r²SCAN predicts that the (010) face of MgCdZn$_{2}$O$_{4}$ (No. 38) (8.0-Å-thick slab) has a surface energy of 2.3 J/m². revPBE+D3(BJ) gives the (100) face of MgAg$_{3}$ (No. 139) (10.2-Å-thick slab) (remark: doubtful: it includes the strain energy of another functional's geometry) a surface energy of 1.8 J/m². PET-OMat-S (machine-learned potential) gives the (001) face of YSc$_{2}$N$_{3}$ (No. 71) (14.7-Å-thick slab) a surface energy of 2.8 J/m². PBEsol gives the (11-20) face of ordered W$_{0.5}$Mo$_{0.5}$N (No. 156) (5.8-Å-thick slab) a surface energy of 1.6 J/m². AM05 gives the (10-10) surface of WN (P63mc) (7.5 Å film) (remark: doubtful: it includes the strain energy of another functional's geometry) a surface energy of 1.6 J/m². PBEsol predicts that the (110) face of VN (No. 216) (7.7-Å-thick slab) (remark: doubtful: it includes the strain energy of another functional's geometry) has a surface energy of 1.8 J/m². As measured, SiO2 (amorphous) has a mean surface energy of 0.26 J/m² (296 K, total surface energy (enthalpy), heat of solution). MACE-MPA-0 (machine-learned potential) gives the (110) face of orthorhombic tridymite (SiO$_{2}$) (No. 20) (8.8-Å-thick slab) a surface energy of 1.5 J/m². PBEsol predicts that the (111) surface of L12 FeNi3 (Pm-3m) (8.1 Å film) has a surface energy of 2.4 J/m². PET-OMat-S (machine-learned potential) predicts that the (010) surface of TaNbC2 (C2/m) (14.2 Å film) has a surface energy of 2.8 J/m². r²SCAN predicts that the (110) face of rocksalt SnSe (No. 225) (6.3-Å-thick slab) has a surface energy of 0.5 J/m². PBE predicts that the (110) face of AlCu (No. 123) (18.0-Å-thick slab) (remark: doubtful: it includes the strain energy of another functional's geometry) has a surface energy of 0.9 J/m². PET-OMAD-S (machine-learned potential) gives the (0001) face of beta-Ge$_{3}$N$_{4}$ (No. 176) (6.2-Å-thick slab) a surface energy of 2.0 J/m². MACE-MPA-0 (machine-learned potential) predicts that the (11-20) face of Ga$_{3}$PAsSb (No. 156) (8.1-Å-thick slab) has a surface energy of 0.5 J/m². PET-OMat-S (machine-learned potential) predicts that the (010) face of TaNbAsP (No. 44) (5.1-Å-thick slab) has a surface energy of 2.4 J/m². SevenNet-l3i5 (machine-learned potential) gives the (10-10) face of Ni$_{2}$In$_{3}$ (No. 164) (3.8-Å-thick slab) a surface energy of 0.9 J/m². PET-MAD-S 1.6 (machine-learned potential) predicts that the (100) surface of RbLiS (P4/nmm) (8.7 Å film) has a surface energy of 0.4 J/m². PBE gives the (010) face of Pt$_{3}$Se$_{4}$Te$_{2}$ (No. 12) (7.7-Å-thick slab) a surface energy of 0.7 J/m². TPSS predicts that the (010) face of AlBN$_{2}$ (No. 26) (5.0-Å-thick slab) (remark: doubtful: it includes the strain energy of another functional's geometry) has a surface energy of 2.8 J/m². MEAM (force field) gives the (101) face of MnFe (No. 123) (5.9-Å-thick slab) a surface energy of 1.7 J/m². PBE+D3 gives the (010) face of Rb$_{2}$S (No. 62) (5.0-Å-thick slab) (remark: doubtful: it includes the strain energy of another functional's geometry) a surface energy of 0.3 J/m². PBEsol gives the (010) face of Mg$_{3}$Cu$_{5}$ (No. 38) (6.0-Å-thick slab) a surface energy of 1.4 J/m². r²SCAN predicts that the (110) face of TiNbRu$_{2}$ (No. 123) (4.3-Å-thick slab) (remark: doubtful: it includes the strain energy of another functional's geometry) has a surface energy of 2.3 J/m². PBEsol predicts that the (010) face of HfTa$_{2}$ZrNbC$_{5}$ (No. 44) (6.8-Å-thick slab) has a surface energy of 1.7 J/m². SevenNet-0 (machine-learned potential) predicts that the (010) face of Ag$_{2}$CuSn (No. 11) (9.1-Å-thick slab) has a surface energy of 0.7 J/m².